{"compound": "near-interface C dangling bond (three C–Si back bonds) in model 3 of polar-face 4H-SiC/SiO2 after F addition", "system": "0.9 Å from the SiO2/4H-SiC(000-1) C-face interface (interface 2), on the 4H-SiC side", "method": "DFT-r2SCAN", "remark": "one site in one model; a metastable level in HSE06; a lower structure may be missing; a nearby site is lower; a lower state of another sort isn't counted; includes a wider rearrangement of the stack; the same calculation in HSE06 missed its lab check", "defect level (-1/-2) above EV of 4H-SiC [eV]": 2.22}